Compound	Space group	System	Method	DOS within ~0.4 eV of E_F [states/eV per atom]
WMoGeSi3	P4mm	zinc-on-silicon substitution (Zn(Si)) (next to 4 Ge, 4 Mo, 1 Si and 1 W), biaxial ε_∥ = +2% on (001), 8.33% Zn	GGA-PBE	0.267
TiNbC2	P4/mmm	neutral titanium vacancy (V(Ti)), supercell size: 32 atoms	rev-vdW-DF2	0.284
cubic Ti2C	-	neutral hydrogen interstitial defect (H(i)), supercell size: 24 atoms	GGA-PBEsol	0.500
MoAlGe	P3212	gallium-on-germanium substitution (Ga(Ge)), site fraction 1/9	GGA-PBE	0.467